Calculated properties

According to PBEsol on r2SCAN+rVV10 geometries, a perovskite SrZrO₃ supercell of 8 formula units with 1 O replaced by N and another 1 by F (most stable configuration found, fully relaxed, P1 symmetry, pseudocubic a ≤ b ≤ c) (remark: not checked against measurements) has a mean Born effective charge of Sr along a of 2.44 e, a mean Born effective charge of Sr along b of 2.50 e, a mean Born effective charge of Sr along c of 2.53 e, a mean Born effective charge of Zr along a of 5.83 e, a mean Born effective charge of Zr along b of 5.83 e and a mean Born effective charge of Zr along c of 5.70 e.